Computed values

| crystal | case | theory | remark | net μ_spin per cell [μ_B] | maximum atom-resolved spin moment [μ_B] |
|---|---|---|---|---|---|
| epsilon-indium monoselenide | Na_Se center (site 2 of 2), 1 in 16 | LDA | doubtful | 0.413 | 0.022 |